Calculated properties

We ran r²SCAN with HSE06 band edges on the point defect Cu_Hf in ferroelectric orthorhombic hafnium dioxide (remark: this method missed its lab check on levels) and found that its zero-phonon line (ZPL) for hole capture at q = -3 is 3.85 eV, its reorganization energy for hole capture by the q = -3 defect is 1.55 eV, its average vibrational quantum for hole capture by a center of charge -3 is 43 meV, its Huang–Rhys factor (lower bound) for hole capture in the -3 charge state is 36.1, its classical NMP hole-capture barrier (initial charge state -3) is 0.85 eV and its emission linewidth at room temperature for hole capture by the -3 charge state is 0.74 eV.
When the point defect Crᵢ in tetragonal perovskite barium titanium oxide is calculated with HSE06 hybrid DFT (remark: the perfect host is probably unstable at 0 K; a lower state may be missing; this method missed its lab check on levels), the no-phonon line energy for electron trapping by the defect in charge state +3 is 1.86 eV, the Franck–Condon relaxation energy on electron trapping by the +3 charge state is 1.02 eV, the avg. phonon energy (e⁻ capture at q = +3) is 81 meV, the Huang–Rhys factor (lower bound) for electron capture in the +3 charge state is 12.6, the classical barrier for electron capture by multiphonon emission at a center of charge +3 is 0.17 eV and the PL peak position for radiative electron capture by the +3 charge state is 0.84 eV.